Simulation summary

When spinel Sn3N4 (gap: G0W0, wavelength: 193, period: 100, width: 30, height: 150) is calculated with Meep, on r2SCAN+rVV10 with the gap of G0W0@r2SCAN, the wire-grid extinction ratio at 193 nm is 48.5 dB and the wire-grid transmittance at 193 nm is 16 %.

When orthorhombic MgGaAlS4 in Pnma is calculated with Meep, on r2SCAN with the gap of HSE06, the wire-grid extinction ratio at 193 nm is 34.7 dB and the wire-grid transmittance at 193 nm is 15 %.

We ran Meep, on r2SCAN on monoclinic Sc2CuAl2 in C2/m and found that its wire-grid extinction ratio at 193 nm is 15.7 dB and its wire-grid transmittance at 193 nm is 33 %.

We ran Meep, on r2SCAN on tetragonal MnFeCo2 in P4/mmm and found that its wire-grid extinction ratio at 193 nm is 9.8 dB and its wire-grid transmittance at 193 nm is 25 %.

When Ca2PdGa7 in P-4m2 (gap: HSE06, wavelength: 193, period: 100, width: 30, height: 150) is calculated with Meep, on PBEsol, the wire-grid extinction ratio at 193 nm is 8.9 dB and the wire-grid transmittance at 193 nm is 27 %.

We ran Meep, on r2SCAN+U with the gap of HSE06 on triclinic Cu3ZnV4O14 in P1 (gap: HSE06, wavelength: 193, period: 100, width: 30, height: 210) and found that its wire-grid extinction ratio at 193 nm is 50.7 dB and its wire-grid transmittance at 193 nm is 17 %.

We ran Meep, on r2SCAN on monoclinic La2RhCu in P2_1/m and found that its wire-grid extinction ratio at 193 nm is 11.9 dB and its wire-grid transmittance at 193 nm is 26 %.

When hexagonal ThNiAg in P-62m is calculated with Meep, on r2SCAN, the wire-grid extinction ratio at 193 nm is 14.0 dB and the wire-grid transmittance at 193 nm is 26 %.